Simulation summary

| compound | system | theory | remark | result |
|---|---|---|---|---|
| Pca2₁ Hf0.5Zr0.5O2 with 12.5% Tm on cation sites, compensated by vacancies on 3.12% of O sites | stress-free, Hf14Zr14Tm4O62 SQS supercell, one configuration | r²SCAN | not checked against measurements | lattice constant a 5.266 Å; lattice constant b 5.084 Å; lattice constant c 5.132 Å |
| hexagonal Al0.67Sc0.33N (layered, basal planes fixed flat) with site occupancies of 8.33% Hf (cation) and 8.33% C (anion) | stress-free, Al28Sc16Hf4C4N44 SQS supercell, one configuration | r²SCAN | not checked against measurements | lattice constant a 3.474 Å; lattice constant c 4.389 Å |
| zirconium-doped, cation-deficient Al0.75Sc0.25N, hexagonal BN-like polymorph with planarity enforced, 6.25% dopant and 2.08% compensating vacancies on cation sites | on a wurtzite-phase (0001) template at 0% epitaxial strain, single quasirandom Al32Sc12Zr3N48 supercell | r²SCAN | not checked against measurements | lattice constant a 3.279 Å; lattice constant c 4.525 Å |
| perovskite KTaO3 | (110) film at +2% biaxial strain, space group Cmm2, pseudocubic axes a ≤ b | r2SCAN+rVV10 | not checked against measurements | lattice constant a 3.996 Å; lattice constant b 3.996 Å; lattice constant c 4.062 Å; volume per formula unit 64.81 Å³; mean bond angle at the anions that join octahedra 176.1 degrees; largest deviation of a cell angle from 90° 1.9 degrees |
| polar orthorhombic (Pca21) Hf0.5Zr0.5O2 with Ba on 6.25% of the cation sites and Nb on 12.5% of the cation sites | stress-free, one quasi-random Hf13Zr13Nb4Ba2O64 cell | GGA-PBEsol | not checked against measurements | lattice constant a 5.280 Å; lattice constant b 5.074 Å; lattice constant c 5.081 Å |
| layered hexagonal phase of AlN containing zinc at 8.33% and titanium at 8.33% of the cation sites, constrained to stay flat | on a wurtzite-phase (0001) template at -2% epitaxial strain, single quasirandom Al40Zn4Ti4N48 supercell | r2SCAN+rVV10 | not checked against measurements | lattice constant a 3.075 Å; lattice constant c 4.584 Å |
| layered hexagonal phase of GaN containing magnesium at 25% and molybdenum at 8.33% of the cation sites, constrained to stay flat | stress-free, Ga32Mg12Mo4N48 SQS supercell, one configuration | r2SCAN+rVV10 | not checked against measurements; an electronic state is unsure | lattice constant a 3.398 Å; lattice constant c 4.563 Å |
| HfO2 in the polar orthorhombic Pca2_1 structure with Sr replacing 3.12% of the cations and O vacancies on 1.56% (compensating) and 3.12% (uncompensated) of the O sites | stress-free, Hf31SrO61 SQS supercell, one configuration | LDA | not checked against measurements | lattice constant a 5.192 Å; lattice constant b 4.975 Å; lattice constant c 5.005 Å |